{"formula": "Ho2PdGe6", "sg": "Amm2, orthorhombic", "xc": "r²SCAN", "median-to-maximum ratio of the plasma frequencies along the three principal axes": 0.90, "planar-surface αs [%]": 38, "daylight transmittance at a film thickness of 10 nm [%]": 22, "plasmonic quality factor −ε1/ε2 at 633 nm": 0.12, "spectral reflectance at 633 nm [%]": 61, "reflectance difference between polarizations at 633 nm [points]": 18}
{"formula": "Rb12BaSn5I12", "sg": "P3m1, trigonal", "case": "wavelength: 555, thickness: 200", "xc": "r2SCAN, for the best-conducting or the mean polarisation", "lowest plasmon energy for the most conductive or the average polarisation [eV]": 2.33}
{"formula": "CuMo2O7", "sg": "C2, monoclinic", "xc": "r²SCAN", "volume per atom [Å³/atom]": 13.6}
{"formula": "(111)-oriented Ca6CuSn2N surface", "sg": "Fm-3m, cubic", "xc": "r²SCAN", "valence band maximum below the vacuum level [eV]": 3.61}
{"formula": "LiPdAg6", "sg": "Fm-3m", "case": "spin-orbit: if heavy", "xc": "r²SCAN", "electrical resistivity due to phonon scattering at 300 K in the direction of highest conductivity (r²SCAN plus any spin-orbit coupling correction) [micro-ohm cm]": 3.75, "ratio of worst-direction to best-direction resistivity in r2SCAN, after any SOC correction": 1.00, "phonon-limited resistivity at 77 K from the Ziman formula (r2SCAN, including any spin-orbit correction) [micro-ohm cm]": 0.68, "(1/ρ)(dρ/dT) of the phonon-limited resistivity at 300 K in r2SCAN with any SOC correction [% per K]": 0.355, "electron momentum relaxation time at 300 K (Drude model) [fs]": 34.5, "Drude plasma frequency calculated with r2SCAN [eV]": 6.15}
{"formula": "RbAsP2O7", "sg": "C2", "xc": "HSE", "calculated direct gap Eg^dir [eV]": 6.30, "calculated band gap including spin-orbit coupling [eV]": 6.23}
{"formula": "BaHo2PdO5", "sg": "P4/mbm, tetragonal", "case": "temperature: 300, mass of: Ba, mass: 226.0", "xc": "Boltzmann equation in r2SCAN, with Ba's mass set to 226", "share of κ_lat due to interband phonon tunnelling at 300 K (r2SCAN, Boltzmann equation, mass substitution on one element) [%]": 15.00, "relative weight of four-phonon processes in the scattering of heat-conducting phonons at 300 K after changing the mass of one atomic species (r2SCAN Boltzmann transport) [%]": 8.0, "Λ50 at 300 K (phonon BTE, r2SCAN, mass of one element changed) [nm]": 9.3, "κL along a at 300 K (BTE, r2SCAN, one element's mass modified) [W m⁻¹ K⁻¹]": 2.68, "r2SCAN lattice thermal conductivity κ_lat in the b direction at 300 K from the Boltzmann transport equation with one element's mass altered [W m⁻¹ K⁻¹]": 2.68, "c-axis lattice thermal conductivity at 300 K from the Boltzmann transport equation in r2SCAN with the atomic mass of one element altered [W m⁻¹ K⁻¹]": 3.63}
{"formula": "InS", "sg": "I4/mcm, tetragonal", "xc": "r²SCAN", "theoretical density [g/cm3]": 4.76, "energy above the lowest-energy combination of other phases [meV atom⁻¹]": 132, "E_coh [eV atom⁻¹]": 3.25, "experiment": "InS (orthorhombic, Pnnm): density 5.2 g/cm³ (298 K)"}
{"formula": "ScHfInN", "sg": "P-6m2", "xc": "r²SCAN", "ρ(300 K) [micro-ohm cm]": 13.7}
{"formula": "(100)-oriented Y7Ta3O18 surface", "sg": "P-1, triclinic", "xc": "r²SCAN", "γ_surf [J m-2]": 1.31}
{"formula": "Cs8NaYZr3As8", "sg": "P222", "xc": "an independent-particle absorption spectrum (r2SCAN, shifted to HSE06's gap)", "photon energy at α = 1 × 10⁴ cm⁻¹ [eV]": 1.26, "static birefringence Δn (IPA)": 0.561, "variation of the optical absorption onset with polarisation [eV]": 0.64, "long-wavelength refractive index (IPA)": 2.54, "electronic contribution to the relative permittivity at the independent-particle level": 6.43, "maximum theoretical power conversion efficiency (PCE) of a solar absorber layer 100 nm thick [%]": 24.2}
{"formula": "(3-1-21)-oriented Sn4O3F2 surface", "sg": "R3, rhombohedral", "xc": "r2SCAN+rVV10", "γ_surf [J m-2]": 0.23}